Simulation summary

MACE-MPA-0 (machine-learned potential) run on GaAlB2N4 [R3m] (remark: without LO-TO splitting) finished: ω_max(Γ) = 1097 cm⁻¹
HSE06 hybrid DFT run on CsLiMnTe2 [#119], (001) plane strained biaxially by +0.8% (remark: not the ground state; without LO-TO splitting) finished: ω_max(Γ) = 300 cm⁻¹
r2SCAN meta-GGA run on BaNiSn3 [#107], (001) plane strained biaxially by -2% (remark: without LO-TO splitting) finished: ω_max(Γ) = 196 cm⁻¹
GGA-PBEsol run on MgZn5S3Se3 [P3m1], +1.2% biaxial strain in the (0001) plane (remark: without LO-TO splitting) finished: ω_max(Γ) = 352 cm⁻¹
vdW-DF2 run on PtV [#123] (remark: without LO-TO splitting) finished: ω_max(Γ) = 201 cm⁻¹
GGA-PBEsol run on AuKO2 [#63], (001) plane strained biaxially by +0.75% (remark: without LO-TO splitting) finished: ω_max(Γ) = 602 cm⁻¹
rVV10 run on Ga2Na2STe3 [#156] (remark: without LO-TO splitting) finished: ω_max(Γ) = 327 cm⁻¹
r2SCAN meta-GGA run on IrNb [#65] (remark: without LO-TO splitting) finished: ω_max(Γ) = 215 cm⁻¹
HSE06 hybrid DFT run on AlGaO2 [#166] (remark: without LO-TO splitting) finished: ω_max(Γ) = 731 cm⁻¹
HSE06 hybrid DFT run on CoNiPt2Si2 [#160] (remark: without LO-TO splitting) finished: ω_max(Γ) = 389 cm⁻¹
HSE06 hybrid DFT run on AgInMgPt [#216], at the lattice parameters of MgPtCuIn (remark: without LO-TO splitting) finished: ω_max(Γ) = 266 cm⁻¹
r2SCAN meta-GGA run on AuClIRb [#160] (remark: without LO-TO splitting) finished: ω_max(Γ) = 310 cm⁻¹
PET-OMAD-S (machine-learned potential) run on Ba2In3Sn [Cm] (remark: doubtful: it relaxed to a cell whose proportions differ from the given one's by over 8%; without LO-TO splitting) finished: ω_max(Γ) = 136 cm⁻¹
r2SCAN meta-GGA run on AgInS5Zn3 [#1], external pressure of 3 GPa (remark: without LO-TO splitting) finished: ω_max(Γ) = 364 cm⁻¹
HSE12s run on Bi2Ca2O2Sr3 [#115] (remark: without LO-TO splitting) finished: ω_max(Γ) = 415 cm⁻¹
HSE06 hybrid DFT run on Fr2TlInCl6 [Fm-3m] (remark: without LO-TO splitting) finished: ω_max(Γ) = 277 cm⁻¹